Calculated properties

Formula & Case & Method & Remark & ²H quadrupolar coupling constant (C_Q) [MHz] & η$_Q$ \\
\hline
amorphous InGaZnO4 & H atom (neighbours Zn at 1.82 Å (which has 4 O), In at 1.84 Å (4 O); nearest O at 2.50 and 2.54 Å) at an O vacancy holding two H (charge 0; as two H on metals; the missing O was bonded to 2 In, 1 Ga and 1 Zn; nearest metals In at 2.1 Å, Zn at 2.2 Å, Ga at 2.3 Å, In at 2.6 Å and Zn at 3.0 Å) & LAK on r2SCAN geometries & such values missed their lab check, which had only other elements; a learned potential made the glass; the sign means little, as η is near 1 & 0.038 & 0.89 \\